DFT results

| compound | symmetry | method | result |
|---|---|---|---|
| Tl₃BSeS₂ | P2₁/m | r²SCAN+rVV10 | mean net atomic charge of Tl from Bader analysis 0.57 e; mean net atomic charge of B from Bader analysis 1.48 e; mean net atomic charge of Se from Bader analysis -0.84 e; mean net atomic charge of S from Bader analysis -1.18 e |
| Na6NiI8 | Fm-3m | r²SCAN+U+rVV10 | mean net atomic charge of Na from Bader analysis 0.86 e; mean net atomic charge of Ni from Bader analysis 0.85 e; mean net atomic charge of I from Bader analysis -0.75 e |